DFT results

compound; symmetry; case; functional; remark; surface energy [J/m2]
hexagonal YAu2Zn3; No. 191; (11-22) surface; r²SCAN; -; 1.3
tetragonal NdCd6; No. 123; (111) surface; r²SCAN; -; 0.7
Ag6Cd; R-3; (40-41) surface; r²SCAN; -; 1.0
orthorhombic Mg5In3; No. 65; (221) surface; r2SCAN+rVV10; -; 0.7
A15 Mo3Al; Pm-3n; (221) surface; r²SCAN; -; 3.2
trigonal Zr6ON2; No. 162; (10-10) surface; r²SCAN; -; 1.9
monoclinic Ca2Si2Sb3P; No. 5; (11-1) surface; r²SCAN; -; 0.5
Mg3Zn2Ga3; Cmcm; (010) surface; r²SCAN; -; 0.8
monoclinic Cu2MgSiTeSe3; No. 8; (111) surface; r²SCAN; -; 0.4
tetragonal SrZnSe2; No. 115; (111) surface; r2SCAN+rVV10; perhaps lowered by a distortion; 0.6
hexagonal MoNiP; No. 189; (20-21) surface, no spin; r²SCAN; -; 2.1
orthorhombic lanthanum ditelluride; No. 28; (210) surface; r2SCAN+rVV10; -; 0.6
triclinic Al2Sn4O10(O2); No. 2; (010) surface; r2SCAN+rVV10; -; 0.8
rhombohedral Al2(CN2)3; No. 167; (10-11) surface; r²SCAN; -; 0.7
rhombohedral SrGa2As2O7; No. 155; (10-14) surface; r²SCAN; -; 0.8
tetragonal silver(I) perrhenate; No. 88; (123) surface; r2SCAN+rVV10; -; 0.5
tetragonal WSi; No. 129; (001) surface; r²SCAN; -; 2.5
Sc4TaRu5; P4/mmm; (215) surface; r²SCAN; -; 2.4
rhombohedral BaCu4As2; No. 166; (11-20) surface; r2SCAN+rVV10; -; 0.9
Sc3CoGa5; Amm2; (122) surface; r²SCAN; -; 1.5
orthorhombic Nb2SbO6F; No. 74; (110) surface; r²SCAN; -; 0.2
orthorhombic Ta8B11; No. 44; (120) surface; r²SCAN; -; 3.1
orthorhombic Y3GaO6; No. 36; (221) surface; r2SCAN+rVV10; may be polar; 1.4
monoclinic Gd2MoO6; -; (110) surface; r2SCAN+U; -; 0.9
defect chalcopyrite ZnGa2Te4; I-4; (100) surface; r²SCAN; -; 0.4
Cs2NaInCl6; Fm-3m; (210) surface; r²SCAN; -; 0.2
trigonal BaMg5As4; No. 164; (10-13) surface; r2SCAN+rVV10; -; 0.8
orthorhombic Sc3MgC4; No. 71; (110) surface; r²SCAN; -; 1.5
monoclinic Ag2SiS3; No. 14; (11-2) surface; r²SCAN; -; 0.3
cubic ZrPtSn; No. 216; (100) surface; r²SCAN; -; 1.9
SnTe5; P2/m; (102) surface; r2SCAN+rVV10; perhaps lowered by a distortion; 0.3
tetragonal Fe4Ni15Al; No. 123; (101) surface; r²SCAN; -; 2.8